Computed values

- interstitial hydrogen in amorphous gallium zinc oxide (Ga:Zn = 5:1), sample #5, 174 atoms: HSE06 + transition-state theory with r2SCAN prefactors (remark: a learned potential made the glass; the activation energy is too high, to judge by measurements) log10 of the Arrhenius prefactor of the diffusivity in cm²/s for charge +1 between 100 and 400 °C -1.8
- H interstitial in amorphous In-Ga-Zn-O (In:Ga:Zn = 4:2:3), sample #5, 168 atoms: HSE06 (relaxed in HSE06) + transition-state theory with r2SCAN prefactors (remark: a learned potential made the glass; the activation energy is too high, to judge by measurements) log10 of the Arrhenius prefactor of the diffusivity in cm²/s for charge +1 between 100 and 400 °C -0.5